Simulation summary

formula & system & theory & remark & result \\
\hline
Si(100)-(2×1), with one H on each dimer atom & etch step (*Si)2(*SiH)GeH + H2O2(g) → (*Si)(*SiH)GeH(OH) + *Si(OH) (H2O2 breaking the Ge-Si back bond; Ge in place of the reacting Si atom), 1.18 nm² cell & HSE06-D3(BJ)//r2SCAN+rVV10 & not checked against measurements & adsorption energy before reaction (negative if bound) -0.27 eV; reaction energy (from the separated reactants to the product) -3.27 eV \\
OH-functionalized amorphous SiO$_{2}$ at 4.1 OH/nm² & etch step (*O)2SiF2 + HCOOH(g) → (*O)SiF2(OCHO) + *OH (HCOOH breaking the Si-O back bond; once the site has reacted with 1 HF), Si site, starting coordination 2 F (1.57, 1.58 Å) + 2 O (1.60, 1.61 Å), rupture of the 1.61 Å bond, lateral cell area 1.45 nm² & rev-vdW-DF2//r2SCAN+rVV10 & not checked against measurements; one patch of a glass that a learned potential made; one site of one small amorphous model; the surface is metastable, as it has a lower form & adsorption energy before reaction (negative if bound) -0.66 eV; reaction energy (from the separated reactants to the product) 0.15 eV; reaction energy (from the separated reactants to the product, at the best site found) -0.28 eV \\
fluorinated β-Ga$_{2}$O$_{3}$ (010) surface with an F coverage of 11.6 nm⁻² & ligand transfer F* + Al(CH3)3 → CH3* + AlF(CH3)2, which hands CH3 to a top Ga atom (originally bonded to 3 F and 2 O; already with 1 CH3 in place of as many F), 1.37 nm² surface cell & r2SCAN+rVV10 & not checked against measurements; a ligand has nearly transferred in the adsorbed state; the surface is metastable, as it has a lower form & adsorption energy before reaction (negative if bound) -2.07 eV \\
hydroxylated ($\bar{1}$11) surface of monoclinic HfO$_{2}$, bearing 2.3 terminal and 2.3 bridging OH groups per square nanometre & reaction OH* + EtSH → SEt* + H2O (surface group's replacement), 1.31 nm² surface cell & HSE06-D3(BJ)//r2SCAN+rVV10 & not checked against measurements & adsorption energy before reaction (negative if bound) -1.19 eV; reaction energy (from the separated reactants to the separated products) -0.14 eV; reaction energy (from the separated reactants to the separated products, at the best site found) -0.37 eV; reaction energy (from the separated reactants to the adsorbed products, before desorption) -1.15 eV; desorption energy of the gaseous product 1.01 eV \\
2×1-reconstructed silicon (001) surface passivated with hydrogen & reaction GaCH3(g) + H* → GaH(CH3)* (insertion in a surface bond) at a surface Ge atom next to Si, 2.36 nm² supercell & HSE06-D3(BJ)//r2SCAN+rVV10 with a ωB97M-V cluster correction & not checked against measurements & adsorption energy before reaction (negative if bound) -0.49 eV; reaction energy (from the separated reactants to the product) -1.24 eV \\
otherwise H-covered Ge(001)-2×1 & reaction SiH2Cl2(g) → SiH2Cl* + Cl* (dissociative adsorption) at the two atoms of one dimer (bare Ge and bare Ge), 2.56 nm² cell & r2SCAN+rVV10 & not checked against measurements & adsorption energy before reaction (negative if bound) -0.41 eV; reaction energy (from the separated reactants to the product) -1.60 eV \\
α-AlF$_{3}$(01$\bar{1}$2) + 1 AlF$_{3}$ & ligand transfer F* + SiCl3(CH3) → Cl* + SiFCl2(CH3), which hands Cl to the added Al atom (originally bonded to 5 F), 1.92 nm² surface cell & RPBE//r2SCAN+rVV10 & not checked against measurements & adsorption energy before reaction (negative if bound) 0.32 eV; reaction energy (from the separated reactants to the separated products) -0.15 eV; reaction energy (from the separated reactants to the adsorbed products, before desorption) -0.21 eV; desorption energy of the gaseous product 0.06 eV \\
otherwise H-passivated 4H-SiC(11$\bar{2}$0) & reaction SiHCl3(g) → SiHCl2* + Cl* (dissociative adsorption; SiHCl2 goes to the C atom and Cl to the Si atom) at two bonded surface atoms (bare Si and bare C), 1.07 nm² surface cell & rev-vdW-DF2//r2SCAN+rVV10 & not checked against measurements & adsorption energy before reaction (negative if bound) -0.48 eV; reaction energy (from the separated reactants to the product) -2.26 eV \\
hydroxylated (0001) surface of α-Al$_{2}$O$_{3}$ with a bridging OH density of 15.3 nm⁻² & reaction O-H* + WCl5 → O-WCl4* + HCl (first ligand exchange), 1.37 nm² surface cell & rev-vdW-DF2//r2SCAN+rVV10 & not checked against measurements & adsorption energy before reaction (negative if bound) -1.39 eV; reaction energy (from the separated reactants to the separated products) -1.13 eV \\
β-Si$_{3}$N$_{4}$(0001) with NH$_{2}$ and NH coverages of 6.0 and 6.0 nm⁻² & etch step (*N)2(*NH)SiBr + H2O(g) → (*N)2SiBr(OH)···*NH2 (H2O adding across the Si-N back bond (to *NH)), 1.50 nm² surface cell & rev-vdW-DF2//r2SCAN+rVV10 & not checked against measurements & adsorption energy before reaction (negative if bound) -0.46 eV \\
clean (10$\bar{1}$0) facet of GaN & etch step PF3(g) → F (on 1 Ga) + PF2 (on 1 Ga and 1 N) (PF3 breaking its P-F bond), 0.99 nm² surface cell & RPBE//r2SCAN+rVV10 & not checked against measurements; the path starts from an adduct & adsorption energy before reaction (negative if bound) 0.21 eV \\
otherwise uncovered (110) surface of GaAs & reaction H2(g) + CH3* → H* + CH4(g) (exchange with a surface group; the molecule's H atom bonds to the surface group's C atom, and the rest of the molecule stays on the surface) at a surface Ga atom, H bonded to a neighbouring As, A = 1.35 nm² per cell & rev-vdW-DF2//r2SCAN+rVV10 & not checked against measurements & adsorption energy before reaction (negative if bound) -0.06 eV; reaction energy (from the separated reactants to the separated products) -0.04 eV; reaction energy (from the separated reactants to the adsorbed products, before desorption) -0.19 eV; desorption energy of the gaseous product 0.16 eV \\
bare TiO$_{2}$ anatase (101) & etch step *TiF2 + HF(g) → *TiF2-F + H (on 1 O) (HF splitting its H-F bond; once the site has reacted with 2 HF), 1.16 nm² surface cell & HSE06-D3(BJ)//r2SCAN+rVV10 & not checked against measurements & adsorption energy before reaction (negative if bound) -0.61 eV; reaction energy (from the separated reactants to the product) -0.28 eV \\
clean AlN(11-20) & reaction NH3(g) → NH2* + H* (dissociative adsorption; NH2 goes to the Al atom and H to the N atom) at two bonded surface atoms (bare Al and bare N), 1.07 nm² cell & ωB97M-V//r2SCAN+rVV10 & not checked against measurements & adsorption energy before reaction (negative if bound) -1.94 eV; reaction energy (from the separated reactants to the product) -1.60 eV \\